Simulation summary

aminated monoclinic HfO2(001), with 3.8 bridging NH2 and 3.8 bridging OH per nm², F atom (bonded to 2 Hf of the surface) of reacted MoF6 (split into F5Mo (on O) and F (on Hf)), coverage 0.95 per nm²; HSE06 ΔSCF on r²SCAN+rVV10 geometries (remark: not checked against measurements; the surface is metastable, as it has a lower form; other products may be lower); F 1s binding energy minus that of F bonded to Mo in gaseous MoF6 -3.78 eV